DFT results

r2SCAN+U predicts that K2Mn3V2O8(OH)2 (C2/m) has an elastic modulus c44 of 32.4 GPa, an elastic modulus c55 of 20.2 GPa, an elastic modulus c66 of 21.1 GPa, an elastic modulus c15 of 0.6 GPa, an elastic modulus c25 of -7.9 GPa and an elastic modulus c35 of -11.3 GPa.
r2SCAN+rVV10 predicts that La2SnSe4 (C2/m) has an elastic modulus c46 of 2.3 GPa.
r2SCAN+rVV10 gives CdSnAsP (Cc) an elastic modulus c11 of 106 GPa, an elastic modulus c12 of 31.0 GPa, an elastic modulus c13 of 50.9 GPa, an elastic modulus c22 of 106 GPa, an elastic modulus c23 of 51.0 GPa and an elastic modulus c33 of 84.5 GPa.
r2SCAN predicts that ordered Sr0.8Ca0.2Mg (P4/mmm) has an elastic modulus c11 of 29.4 GPa, an elastic modulus c12 of 17.4 GPa, an elastic modulus c13 of 17.5 GPa, an elastic modulus c33 of 30.1 GPa, an elastic modulus c44 of 21.7 GPa and an elastic modulus c66 of 21.9 GPa.